Computed values

formula, space group, case, method, remark, result
amorphous In-Ga oxide (In:Ga = 3:1), -, "O atom (neighbours In at 2.08 Å (which has 5 O), In at 2.12 Å (5 O), In at 2.12 Å (5 O); 2.68 Å from the defect) at an O vacancy (charge +2; the missing O was bonded to 3 In; nearest metals In at 2.4 Å, In at 2.6 Å, In at 2.8 Å, In at 2.8 Å and Ga at 2.9 Å)", r2SCAN meta-GGA, such values missed their lab check; a learned potential made the glass, C_Q(¹⁷O) 6.10 MHz; quadrupole asymmetry parameter η 0.09
amorphous indium gallium oxide with an atomic In:Ga ratio of 1:5, -, "O atom (bonded to 3 Ga at 1.87 to 1.99 Å), defect-free, quenched sample 7", r2SCAN with semicore states, such values missed their lab check; a learned potential made the glass, C_Q(¹⁷O) 3.30 MHz
CoAl, Pm-3m, "in tension along [221], other stresses relaxed", r2SCAN meta-GGA, "run without spin, though a magnetic state lies lower at the highest stress", transverse strain along [1-10] at 15% tensile strain -1.7 %
the intermediate in the aqueous oxidation of the Si-Si bond of Si(OH)3-Si(SiH3)2GeH3 (a cluster model of SiGe) by H2O2, -, "3 further explicit waters, etchant at 1 mol/L, multistep oxidation; at this point: adduct", B3LYP-D4/C-PCM, -, Si-Si bond distance (bond to the leaving group) 2.378 Å
gaseous GaMePh, -, name: methyl(phenyl)gallium, G0W0@ωB97X-D3(BJ)//ωB97X-D3(BJ), not checked against measurements, "EB of occupied level 1 (numbered from the HOMO, degenerate levels grouped) 7.2 eV; EB of occupied level 2 (numbered from the HOMO, degenerate levels grouped) 9.2 eV; EB of occupied level 3 (numbered from the HOMO, degenerate levels grouped) 9.5 eV; EB of occupied level 4 (numbered from the HOMO, degenerate levels grouped) 10.0 eV; EB of occupied level 5 (numbered from the HOMO, degenerate levels grouped) 12.1 eV; EB of occupied level 6 (numbered from the HOMO, degenerate levels grouped) 12.3 eV"
amorphous In-Ga-Zn-O (In:Ga:Zn = 2:3:1), -, "O atom (bonded to 2 Ga at 1.83 to 1.89 Å), defect-free, quenched sample 7", LAK on r2SCAN geometries, such values missed their lab check; a learned potential made the glass, C_Q(¹⁷O) -4.38 MHz
bixbyite Y2O3, -, "Ge_Y–F_O, in its lowest form at each charge", r2SCAN meta-GGA, not checked against measurements, "defect relaxation volume in charge state -1 at EF = E_VBM 7.3 Å3; relaxation volume for q = -1, EF at the CBM 2.9 Å3"
bulk crystalline CuCl, F-43m, etch reaction CuCl(s) + 2 PMe3(g) → CuCl(PMe3)2(g), rev-vdW-DF2//r2SCAN+rVV10, only r2SCAN+rVV10 has a lab check's verdict, overall ΔE per removed atom -0.91 eV
diamond (C), -, "H_i–Be_C, charge 0, spin 1/2, about Cs symmetry, nucleus: C with 4 C at 1.50 to 1.56 Å, 1.5 Å from the atom with the most spin", r2SCAN on HSE06 geometries, probably depends on the cell's size; in a test radical the isotropic part was over 25% off the all-electron value, carbon-13 contact hyperfine coupling -6.00 MHz; anisotropic ¹³C HFC A_aniso (A∥ = A_iso + 2A_aniso) 2.32 MHz
ordered Mg0.25Zn0.75Se, P-43m, "P_Mg defect, an ordered alloy", r2SCAN with HSE06 band edges, such peaks were too low in GaN, photoluminescence peak energy for radiative recombination of a valence-band hole with the defect in charge state 0 0.79 eV
hexagonal La2O3, -, "Si_La–Ge_La, charge -1, spin 1/2, about C1 symmetry, nucleus: La with 7 O at 2.39 to 2.88 Å, 3.48 Å from the atom with the most spin", DD-PBE0 on HSE06 geometries, this charge is never the stable one, integrated spin magnetization in the atom's Voronoi volume 0.079 electrons
(101) face of alpha-cristobalite SiO2 carrying 4.9 hydroxyls per square nanometre as single silanols, -, "C atom (in C8H19HfN2O2; bonded to 3 H and C; C-C 1.53 Å; one of 2 alike) of the adsorbed product of the step O-Hf(NEtMe)3* + AcOH → O-Hf(NEtMe)2(OAc)* + HNEtMe (earlier: Hf(NEtMe)4 binds at O-H and loses NEtMe as HNEtMe), coverage 0.61 per nm²", r2SCAN+rVV10, the product may have lower forms, d_C-H 1.09 Å; Δz above the uppermost heavy atom of the adsorbate-free surface 1.8 Å
amorphous solid Ti60Si15O25, -, "melt-quenched, atoms at rest", LDA + Kubo-Greenwood on PBEsol geometries, the same calculation in r2SCAN missed its lab check on glasses; a learned potential made the glass, zero-temperature resistivity 230 uOhm cm
amorphous In-Ga-Zn-O (In:Ga:Zn = 1:3:6), -, "O atom (of a hydroxyl; neighbours Zn at 1.96 Å (which has 4 O), Zn at 2.00 Å (4 O), Zn at 2.21 Å (4 O); H at 0.979 Å; 0.98 Å from the defect) at interstitial H (charge +1; as a hydroxyl; nearest metals Zn at 2.4 Å, Zn at 2.4 Å, Zn at 2.6 Å, Ga at 2.8 Å and Zn at 2.8 Å), 1 eV broadening, energy scale calibrated to ZnO's measured peak", r2SCAN with a full core hole, such values missed their lab check; a learned potential made the glass; includes a lasting rearrangement of the glass, O K-edge onset energy (σ = 0.25 Mb) 534.10 eV; O K-edge XAS centroid (528–548 eV) 539.35 eV; position of the only O K-edge absorption peak 537.0 eV
bare Mo(110), -, "band of the C-H stretch of CH3 bonded to N (the lower in wavenumber of 2 such; 2 modes per cell) at the reacting site before the step NMe2* → NMe* + CH3* (earlier: NMe2 is adsorbed alone), 1.1 nm² cell", DFT (PBEsol), not checked against measurements, "infrared intensity I⊥ (per cell, field perpendicular to the surface plane) 12 km/mol"
amorphous indium zinc oxide with an atomic In:Zn ratio of 5:1, -, "O atom (bonded to 3 In and 1 Zn; 3.09 Å from the defect) at an O vacancy holding two H (charge +2; as one H on metal and a hydroxyl; the missing O was bonded to 3 In; nearest metals In at 1.9 Å, In at 2.2 Å, In at 2.7 Å, In at 3.1 Å and In at 3.3 Å)", r2SCAN meta-GGA, such values missed their lab check; a learned potential made the glass, C_Q(¹⁷O) -1.42 MHz; quadrupole asymmetry parameter η 0.52
gaseous InMe(NH3), -, name: ammine(methyl)indium, binary-encounter-Bethe (BEB) theory on G0W0 levels//ωB97X-D3(BJ), not checked against measurements, total electron ionization cross section at 8 eV 0.471 Å²; total electron ionization cross section at 10 eV 1.24 Å²; total electron ionization cross section at 12 eV 2.06 Å²; total electron ionization cross section at 15 eV 3.62 Å²; total electron ionization cross section at 20 eV 5.98 Å²; total electron ionization cross section at 30 eV 9.27 Å²
h-BN, P6_3/mmc, "C_B–Al_B, at the measured lattice, charge 0, spin 1/2, about C1 symmetry, nucleus: C with 3 N at 1.37 to 1.43 Å, part of the defect and with the most spin", HSE06 hybrid DFT, -, smallest-magnitude principal value of the ¹³C hyperfine tensor 65.0 MHz; principal ¹³C hyperfine coupling constant of intermediate magnitude 65.2 MHz; largest-magnitude principal value of the ¹³C hyperfine tensor 258 MHz; core-polarization correction to the ¹³C Fermi-contact hyperfine coupling -77.3 MHz
NbC, Fm-3m, "in tension along [110], other stresses relaxed", r2SCAN meta-GGA, this method missed its lab check; in r2SCAN an instability sets in before the peak, ideal tensile strength (first maximum of the true stress) 59.7 GPa; ideal strength normalized by Young's modulus 0.122
perovskite BaZrO3 with 1 Y substituting for Zr and 1 H interstitial per 8 formula units, -, "lowest arrangement found, stress-free, space group P1, pseudocubic axes a ≤ b ≤ c", DFT-LDA, "the same calculation in r2SCAN+rVV10 missed its lab check; the cell is polar, so this may be a frozen ferroelectric's response", a-axis soft-mode frequency 108 cm⁻¹; ω_soft (E ∥ b) 191 cm⁻¹; soft-mode frequency along the c axis 135 cm⁻¹; a-axis soft-mode contribution normalized to the a-axis ionic dielectric constant 0.14; proportion of the ionic dielectric response along b arising from the soft phonon 0.19; soft-mode dielectric strength normalised to the sum over all polar phonons (E ∥ c) 0.16
cubic GaAs, -, "V_As–B_Ga, charge 0, spin 1/2, about Cs symmetry, nucleus: As with 4 Ga at 2.44 to 2.50 Å, 6.59 Å from the atom with the most spin, mean of 2 alike", HSE06 hybrid DFT, this charge is never the stable one, ⁷⁵As nuclear quadrupole coupling constant -22.9 MHz; η 0.59; integrated spin magnetization in the atom's Voronoi volume 0.006 electrons; integrated s spin density inside the atomic PAW sphere 0.002 electrons; atomic p spin population ρp (PAW sphere) 0.002 electrons
Ge-I, -, "Sn_Ge–N_Ge, net spin 0 μB at charge +1 and 1 μB at charge 0", DD-r2SCAN, depends on the cell's size; such values missed their lab check, luminescence band width at 0 K for capture of an electron by the defect with charge +1 0.05 eV; emission linewidth at 0 K for hole capture by the 0 charge state 0.06 eV
TaC, Fm-3m, "Sb on Ta's site, rich limits set by the pure elements or spontaneous vacancies, ignoring other compounds", r2SCAN meta-GGA, not checked against measurements, "Sb impurity formation energy in the Ta-rich limit, referenced to bulk Sb 5.62 eV; Sb impurity formation energy in the C-rich limit, referenced to bulk Sb 4.99 eV"
Be-Si co-doped wurtzite GaN with 8.33% Be and 8.33% Si on the cation sites, -, "stress-free, one quasi-random Ga40Be4Si4N48 cell", r2SCAN+rVV10, -, average Bader charge of Ga 1.67 e